Calculated properties

| Compound | Space group | System | Functional | Remark | Result |
|---|---|---|---|---|---|
| Chevrel-phase AgMo6Se8 | - | Va_Se[0] defect (next to 4 Mo), cell size N_atoms = 30 | r²SCAN | - | mean outward shift of the defect site's first shell of neighbours -0.004 Å; largest shift of a host atom 2.725 Å |
| K2IrBr6 | C2/m | neutral K vacancy, 36-atom cell | HSE06 | doubtful | net spin moment of the cell 5 μB |
| RbPO3 | P21/c | (001) face, 12.0 Å thin film | r²SCAN | - | ionization potential 6.45 eV |
| Ni4La2SbAs3 | P-4m2 | Si_Sb defect, sublattice concentration 1/4 | r²SCAN+SOC | - | density of states within about 0.4 eV of the Fermi level 0.530 states/eV per atom |
| Sc8Ru2Al | Cm | W substituting for Sc (5-fold site), 1 in 24 | OFR2 | doubtful: the average over energy may be far from the value at the Fermi level itself, and can even change the other way | density of states within about 0.4 eV of the Fermi level 0.808 states/eV per atom |
| NiCoY6Te2 | Pm | - | MACE-MPA-0 (machine-learned potential) | - | energy of formation -0.69 eV per atom |
| YAgCuIn | F-43m | (110) surface, 4.8 Å film | WC | - | density of states within about 0.2 eV of the Fermi level 0.550 states/eV per atom |
| SnPd3Mg2 | P-3m1 | (10-10) face, 11.7 Å thin film | r²SCAN | - | theoretical band gap 0.00 eV |
| AlCoRh2 | P3m1 | (11-20) face, 5.4 Å thin film | PBEsol | - | surface energy 2.44 J/m² |
| Hf6NO | R-3 | (11-20) surface, 11.0 Å film | HISS | - | density of states within about 0.2 eV of the Fermi level 0.492 states/eV per atom |
| SnGeSi6 | P3m1 | - | r²SCAN+rVV10 | - | theoretical gap between filled and empty levels 0.030 eV |
| YPdSn | P31m | - | r²SCAN+rVV10 | - | density of states within about 0.4 eV of the Fermi level 0.372 states/eV per atom |
| CuBa2LiP2 | P-6m2 | (11-20) face, 4.3 Å thin film | HISS | - | ionization potential 2.60 eV |
| Mo3Rh5 | Amm2 | - | HISS | - | density of states within about 0.4 eV of the Fermi level 0.504 states/eV per atom |
| AuBaGe | P-6m2 | (11-20) face, 4.4 Å thin film | HSE06 | - | work function 3.37 eV |
| VSb3Se8 | R-3m | sheet, 2 layers | r²SCAN | - | largest spin moment on one atom 1.819 μB |
| Hf2FeNi6 | C2/m | - | OFR2 | doubtful: it includes the strain energy of another functional's geometry | energy of formation -0.41 eV per atom |
| Zr3Hf2N4 | P-3m1 | (10-10) face, 11.1 Å thin film | PBEsol | - | density of states within about 0.2 eV of the Fermi level 0.574 states/eV per atom |
| Pd2Y7S2 | - | thin (010)-oriented layer, thickness t ≈ 15 Å (ordered-cell indices) | SG4 | - | work function 3.62 eV |
| Pt5Ti3 | P4/mmm | Va_Pt[0] defect (next to 5 Pt and 5 Ti), cell size N_atoms = 32 | LDA | - | density of states within about 0.4 eV of the Fermi level 0.671 states/eV per atom |
| InLaMgSr | F-43m | - | HSE06 | doubtful: it includes the strain energy of another functional's geometry | energy of formation -0.35 eV per atom |
| Y5SiSe5 | P-1 | Se_i[0] defect, cell size N_atoms = 33 | r²SCAN | - | largest shift of a host atom 1.144 Å |
| Cd2OSe | I-42d | - | HISS | - | theoretical band gap 1.34 eV |
| Ti5Zn2Al | I4/mmm | (100) surface, 9.9 Å film | PBEsol | - | density of states within about 0.2 eV of the Fermi level 1.252 states/eV per atom |